{"compound": "Zr2O3S", "space_group": "Pcca", "system": "temperature: 300", "method": "HSE", "mean lattice thermal conductivity with one isotope of each element at 300 K by the Boltzmann equation in HSE06 [W/(m K)]": 4.26, "share of the heat-carrying phonons' scattering that is by four-phonon collisions at 300 K by the Boltzmann equation in HSE06 [%]": 7.1, "free path beyond which half of the heat is carried at 300 K by the Boltzmann equation in HSE06 [nm]": 5.4}